DFT results

formula; case; theory; (2+/+) defect level above the top of the valence band [eV]; (2+/+) defect level below the bottom of the conduction band [eV]; (+/0) defect level above the top of the valence band [eV]; (+/0) defect level below the bottom of the conduction band [eV]; (0/-) defect level above the top of the valence band [eV]; (0/-) defect level below the bottom of the conduction band [eV]
β-silicon nitride; substitutional C on the Si site (C(Si)); DD-RSH-CAM; 0.09; 6.82; 0.84; 6.08; 4.91; 2.00